Computed values

* Al<sub>3</sub>Sc (space group Pm-3m, No. 221), at the lattice parameters of ScPt<sub>3</sub>: PBEsol ⟨d<sub>NN</sub>⟩ 2.794 angstrom, mean distance between the aluminum site and the 12 closest atoms 2.794 angstrom
* SnCaF<sub>6</sub> (space group Fm-3m, No. 225), at the lattice parameters of CaPbF<sub>6</sub>: r2SCAN ⟨d<sub>NN</sub>⟩ 2.035 angstrom, mean distance between the tin site and the 6 closest atoms 1.994 angstrom
* MoTa<sub>2</sub>N<sub>3</sub> (space group P-6m2, No. 187), at the lattice parameters of W<sub>2</sub>MoN<sub>3</sub>: PBEsol ⟨d<sub>NN</sub>⟩ 2.175 angstrom, mean distance between the tantalum site and the 6 closest atoms 2.184 angstrom
* antifluorite Li2S (space group Fm-3m), -3% uniaxial strain along [111], other dimensions held: PBEsol ⟨d<sub>NN</sub>⟩ 2.392 angstrom, shortest Li nearest-neighbour distance 2.392 angstrom, longest Li bond length in the first coordination shell 2.435 angstrom
* CaCd2P2 (space group P-3m1), +2.4% biaxial strain in the (0001) plane, other dimensions held: PBEsol ⟨d<sub>NN</sub>⟩ 2.721 angstrom, shortest P nearest-neighbour distance 2.647 angstrom, longest P bond length in the first coordination shell 3.016 angstrom
* AlB2-type TaB<sub>2</sub>, under biaxial strain of -3% in the (11-20) plane, other dimensions fixed: PBEsol ⟨d<sub>NN</sub>⟩ 1.936 angstrom, shortest Ta nearest-neighbour distance 2.350 angstrom, longest Ta bond length in the first coordination shell 2.380 angstrom
* Ga<sub>2</sub>BaH<sub>2</sub> (space group P-3m1, No. 164): PBEsol (remark: doubtful) ⟨d<sub>NN</sub>⟩ 1.880 angstrom
* HgCdS2 (space group P3m1), on the lattice of HgZnS2: PBEsol ⟨d<sub>NN</sub>⟩ 2.423 angstrom, mean distance between the cadmium site and the 4 closest atoms 2.422 angstrom
* Ga<sub>3</sub>Ag<sub>2</sub> (space group P-3m1, No. 164): PBEsol ⟨d<sub>NN</sub>⟩ 2.635 angstrom, lattice constant a 4.385 angstrom, lattice parameter c 5.490 angstrom, mean distance between the silver site and the 11 closest atoms 2.825 angstrom
* YLiS<sub>2</sub> (space group R-3m, No. 166), at the lattice parameters of LiYSe<sub>2</sub>: PBEsol ⟨d<sub>NN</sub>⟩ 2.790 angstrom, mean distance between the sulfur site and the 6 closest atoms 2.814 angstrom
* ordered Ge<sub>0.25</sub>Si<sub>0.75</sub> (space group Fmm2, No. 42), under uniaxial strain of +2% in the [100] direction, other dimensions fixed: r2SCAN ⟨d<sub>NN</sub>⟩ 2.383 angstrom, shortest Ge nearest-neighbour distance 2.406 angstrom, longest Ge bond length in the first coordination shell 2.439 angstrom
* Al<sub>2</sub>PtLi (space group Fm-3m, No. 225), at the lattice parameters of LiPtGa<sub>2</sub>: PBEsol ⟨d<sub>NN</sub>⟩ 2.636 angstrom, mean distance between the aluminum site and the 8 closest atoms 2.636 angstrom
* TiOS (space group P2<sub>1</sub>3, No. 198), at the lattice parameters of ZrOS: PBEsol ⟨d<sub>NN</sub>⟩ 2.163 angstrom, mean distance between the titanium site and the 3 closest atoms 2.054 angstrom
* NiHfGe (space group F-43m, No. 216), under biaxial strain of -3.6% in the (001) plane, other dimensions fixed: PBEsol ⟨d<sub>NN</sub>⟩ 2.444 angstrom, shortest Ni nearest-neighbour distance 2.444 angstrom, longest Ni bond length in the first coordination shell 2.444 angstrom
* zinc-blende AlP (space group F-43m, No. 216), under +2.4% shear between [110] and [001]: PBEsol ⟨d<sub>NN</sub>⟩ 2.358 angstrom, shortest P nearest-neighbour distance 2.358 angstrom, longest P bond length in the first coordination shell 2.379 angstrom
* BaRh2 (space group Fd-3m), on the lattice of BaPt2: PBEsol ⟨d<sub>NN</sub>⟩ 2.951 angstrom, mean distance between the rhodium site and the 6 closest atoms 2.790 angstrom
* fcc Ca, under +3% shear between [001] and [110]: PBEsol ⟨d<sub>NN</sub>⟩ 3.816 angstrom, shortest Ca nearest-neighbour distance 3.816 angstrom, longest Ca bond length in the first coordination shell 3.898 angstrom
* ordered In<sub>0.5</sub>Ga<sub>0.5</sub>N (space group R3m, No. 160), under uniaxial strain of +3.6% in the [0001] direction, other dimensions fixed: PBEsol ⟨d<sub>NN</sub>⟩ 2.021 angstrom, shortest In nearest-neighbour distance 2.129 angstrom, longest In bond length in the first coordination shell 2.220 angstrom
* AlAgS<sub>2</sub> (space group P3m1, No. 156), under uniaxial strain of +1.5% in the [0001] direction, other dimensions fixed: PBEsol ⟨d<sub>NN</sub>⟩ 2.410 angstrom, shortest Ag nearest-neighbour distance 2.417 angstrom, longest Ag bond length in the first coordination shell 2.680 angstrom
* AlCaSiH (space group P3m1, No. 156), under biaxial strain of -3% in the (0001) plane, other dimensions fixed: PBEsol ⟨d<sub>NN</sub>⟩ 2.049 angstrom, shortest Al nearest-neighbour distance 1.751 angstrom, longest Al bond length in the first coordination shell 1.751 angstrom
* LaZn (space group Pm-3m), -1.5% biaxial strain in the (110) plane, other dimensions held: PBEsol ⟨d<sub>NN</sub>⟩ 3.147 angstrom, shortest Zn nearest-neighbour distance 3.147 angstrom, longest Zn bond length in the first coordination shell 3.179 angstrom
* ordered Hf<sub>0.5</sub>Ti<sub>0.5</sub>O<sub>2</sub> (space group I4<sub>1</sub>/amd, No. 141), at the lattice parameters of HfSiO<sub>4</sub>: PBEsol ⟨d<sub>NN</sub>⟩ 1.785 angstrom, mean distance between the titanium site and the 4 closest atoms 1.738 angstrom
* Nb<sub>3</sub>VN<sub>4</sub> (space group P-6m2, No. 187), at the lattice parameters of VW<sub>3</sub>N<sub>4</sub>: PBEsol ⟨d<sub>NN</sub>⟩ 2.135 angstrom, mean distance between the niobium site and the 6 closest atoms 2.177 angstrom
* RhCuO<sub>2</sub> (space group R-3m, No. 166), at the lattice parameters of CuAlO<sub>2</sub>: PBEsol ⟨d<sub>NN</sub>⟩ 1.805 angstrom, mean distance between the rhodium site and the 6 closest atoms 1.962 angstrom
* AlVB (space group Cmcm, No. 63), at the lattice parameters of MoAlB: PBEsol ⟨d<sub>NN</sub>⟩ 2.097 angstrom, mean distance between the vanadium site and the 6 closest atoms 2.298 angstrom
* KLaS2 (space group R-3m), +4.5% biaxial strain in the (0001) plane, other dimensions held: PBEsol ⟨d<sub>NN</sub>⟩ 3.043 angstrom, shortest K nearest-neighbour distance 3.357 angstrom, longest K bond length in the first coordination shell 3.357 angstrom
* L12 Ni3Ge (space group Pm-3m), +2.4% uniaxial strain along [111], other dimensions held: PBEsol ⟨d<sub>NN</sub>⟩ 2.493 angstrom, shortest Ge nearest-neighbour distance 2.493 angstrom, longest Ge bond length in the first coordination shell 2.533 angstrom
* NiSe2 (space group Pa-3), on the lattice of NiP2: PBEsol ⟨d<sub>NN</sub>⟩ 2.226 angstrom, mean distance between the selenium site and the 4 closest atoms 2.289 angstrom
* BN (space group F-43m, No. 216), under biaxial strain of +3% in the (110) plane, other dimensions fixed: PBEsol ⟨d<sub>NN</sub>⟩ 1.578 angstrom, shortest B nearest-neighbour distance 1.578 angstrom, longest B bond length in the first coordination shell 1.609 angstrom
* Al<sub>3</sub>Ni (space group P-6m2, No. 187), at the lattice parameters of AgAl<sub>3</sub>: PBEsol ⟨d<sub>NN</sub>⟩ 2.613 angstrom, mean distance between the nickel site and the 12 closest atoms 2.700 angstrom
* HfO<sub>2</sub> (space group I4<sub>1</sub>/amd, No. 141), at the lattice parameters of TiO<sub>2</sub>: PBEsol ⟨d<sub>NN</sub>⟩ 1.923 angstrom, mean distance between the hafnium site and the 6 closest atoms 1.955 angstrom
* SbIn (space group Pm-3m), on the lattice of RhIn: PBEsol ⟨d<sub>NN</sub>⟩ 2.759 angstrom, mean distance between the antimony site and the 8 closest atoms 2.759 angstrom